With r2SCAN+rVV10, we obtain for cubic Ni₂GeO₄ (Fd3̄m) (16 GPa) a largest spin moment on one atom of 1.660 μB. Experimentally, Ni2GeO4 (spinel, Fd-3m) at ambient pressure has an ordered moment of 2.2 μB (for Ni, neutron diffraction). With MACE-MPA-0 (machine-learned potential), we obtain for monoclinic Mg₃PbTeSSe₂ (Cm) (remark: without LO-TO splitting) a top optical phonon of 281 cm-1.